First-principles data

Ba2Ge3SiO10 (Pc) was studied in HSE06 with spin-orbit coupling where it matters, over all directions, where its average electron effective mass equals 0.55 m_0.
NaAlS2 (sodium aluminum sulfide) (I-42d) was studied in r2SCAN, without spin-orbit coupling, over all directions, where its average electron effective mass equals 0.31 m_0.
La3InO6 (lanthanum indium oxide) (Cmc2_1) was studied in r2SCAN+rVV10, where its average electron effective mass equals 0.59 m_0.
LuCuO2 (lutetium copper oxide) (R-3m) was studied in r2SCAN, over all directions, where its average electron effective mass equals 0.70 m_0.
Within r2SCAN, CaSnF6 (calcium tin fluoride) (P-31c) is found to have an average electron effective mass of 0.78 m_0.
SiO(SO4) (P2_12_12_1) was studied in HSE06 with spin-orbit coupling where it matters, over all directions, where its average electron effective mass equals 0.52 m_0.
Within r2SCAN+rVV10, without spin-orbit coupling, over all directions, ZnBe4Se5 (zinc beryllium selenide) (P2_1) is found to have an average electron effective mass of 0.51 m_0.
Na3Pr2YO6 (sodium praseodymium yttrium oxide) (Fddd) was studied in r2SCAN+rVV10, where its average electron effective mass equals 0.43 m_0.
Within HSE06 with spin-orbit coupling where it matters, over all directions, Ba2(SO4)2·H2O (P3121) (carriers: electrons) is found to have an average electron effective mass of 0.60 m_0.
MgBe3S4 (magnesium beryllium sulfide) (P3m1) was studied in r2SCAN, where its average electron effective mass equals 0.53 m_0.
Within HSE06 with spin-orbit coupling where it matters, over all directions, SrSi4O9 (P321) is found to have an average electron effective mass of 0.53 m_0.
Within HSE06 with spin-orbit coupling where it matters, over all directions, Ga2Ge2O7 (P2_1/c) (carriers: electrons) is found to have an average electron effective mass of 0.33 m_0.
Within r2SCAN+rVV10, PbGaF7 (P21) is found to have an average electron effective mass of 0.47 m_0.
Within HSE06 with spin-orbit coupling where it matters, over all directions, hexagonal InGaO3 (P63/mmc) is found to have an average electron effective mass of 0.24 m_0.
YTiSbO6 (P312) was studied in r2SCAN+rVV10, without spin-orbit coupling, over all directions, where its average electron effective mass equals 1.16 m_0.
BeGaSiN3 (Cc) was studied in r2SCAN, where its average electron effective mass equals 0.40 m_0.
yttrium arsenate (P4/nbm) was studied in HSE06 with spin-orbit coupling where it matters, over all directions, where its average electron effective mass equals 0.53 m_0.
Within r2SCAN+rVV10, Cs4AuI3 (P4/mmm) is found to have an average electron effective mass of 0.67 m_0.
Within HSE06 with spin-orbit coupling where it matters, over all directions, Mg7Zn5O12 (magnesium zinc oxide) (P4/mmm) is found to have an average electron effective mass of 0.30 m_0.
Mg4Ga6Se13 (magnesium gallium selenide) (I-43m) was studied in r2SCAN+rVV10, without spin-orbit coupling, over all directions, where its average electron effective mass equals 0.20 m_0.
Within r2SCAN, over all directions, Pb3O2(OH)2 (P-42_1c) is found to have an average electron effective mass of 1.39 m_0.
Within HSE06 with spin-orbit coupling where it matters, over all directions, Ca3MgCdO5 (calcium magnesium cadmium oxide) (P3m1) is found to have an average electron effective mass of 0.48 m_0.
Within r2SCAN, without spin-orbit coupling, over all directions, LiAlS2 (I-42d) is found to have an average electron effective mass of 0.43 m_0.
Ga(OH)2F (P-1) (carriers: electrons) was studied in HSE06 with spin-orbit coupling where it matters, over all directions, where its average electron effective mass equals 0.43 m_0.
As2S9 (R32) was studied in r2SCAN+rVV10, without spin-orbit coupling, over all directions, where its average electron effective mass equals 0.55 m_0.
GaAl3O6 (gallium aluminum oxide) (P-1) (carriers: electrons) was studied in HSE06 with spin-orbit coupling where it matters, over all directions, where its average electron effective mass equals 0.38 m_0.
MgC2 (P42/mnm) was studied in r2SCAN, without spin-orbit coupling, over all directions, where its average electron effective mass equals 0.44 m_0.
Within r2SCAN, without spin-orbit coupling, over all directions, Ge7Si3O20 (Cmmm) is found to have an average electron effective mass of 0.34 m_0.
Within HSE06 with spin-orbit coupling where it matters, over all directions, YAuO2 (yttrium gold oxide) (P6_3/mmc) is found to have an average electron effective mass of 0.43 m_0.
Sr3As2S6 (P2_1/c) was studied in r2SCAN, over all directions, where its average electron effective mass equals 1.04 m_0.
Mg10ZnO10(OH)F (R3m) was studied in r2SCAN+rVV10, without spin-orbit coupling, over all directions, where its average electron effective mass equals 0.52 m_0.
Within HSE06 with spin-orbit coupling where it matters, over all directions, Mg4ZnO5 (Cmcm) is found to have an average electron effective mass of 0.35 m_0.